At the optB88-vdW level, Sn4Ge4SSe5Te2 (Pm) (remark: doubtful: the cell and its end members may not have kept one structure) shows a Ge8SSe5Te2–Sn8SSe5Te2 mixing energy (Pm endmembers as reference) of 21.23 meV per atom. At the DFT-LDA level, θ-Al2O3(100) (C2/m) (5.7-Å-thick slab) shows an electron affinity (EA) of 2.89 eV. Experiment gives Al2O3 (phase not stated) an electron affinity of 1.35 eV.